Simulation summary

We ran PBEsol on Pb substituting for Si in orthorhombic PtSi (space group Pnma) (6.25% Pb) and found that its density of states within about 0.4 eV of the Fermi energy is 0.261 states/eV per atom.
When a (100)-oriented surface of Mn₂CoAl₂B₂ (space group Cmmm) (5.7 Å film) is calculated with PBEsol, the magnetic moment per atom is 0.5 μB per atom.
We ran r2SCAN on Cd substituting for Si in hexagonal diamond Si (space group P63/mmc) (1 in 48) (remark: doubtful: the moment doesn't fit the electron count, so bands are partly filled on this k-mesh) and found that its total spin magnetic moment of the cell is 1.321 μ_B and its highest spin magnetic moment among all atomic sites is 0.102 μ_B.
We ran SevenNet-0 (machine-learned potential) on substitutional vanadium on the titanium site (next to 8 Ir) in Ti₅MnIr₆ (space group Immm) (1 in 10) and found that its substitutional energy is 0.9 eV.
When a (112̄0)-oriented surface of TiPdGe (space group P6₃mc) (8.4 Å film) is calculated with PBEsol, the γ_surf is 1.9 J m-2.
When a neutral missing oxygen atom (2-fold site) in Al₃PO₇ (space group R3m) (33-atom cell, from the pure elements) is calculated with PBEsol (remark: doubtful: two programs disagree under PBEsol), the energy of formation is 4.7 eV.
We ran r2SCAN on the (100) surface of Sr2SnSb2 (space group P4/mbm) (12.3 Å film) and found that its nearest-neighbor distance averaged over all atoms is 3.115 Å, its film thickness t from the outermost nuclear positions is 10.64 Å and its smallest interatomic separation is 2.874 Å.
When a (010)-oriented surface of ordered Zr₀.₅Ti₁.₅N (space group Amm2) (6.9 Å film) is calculated with HSE06 (remark: doubtful: it includes the strain energy of another functional's geometry), the γ_surf is 2.2 J m-2.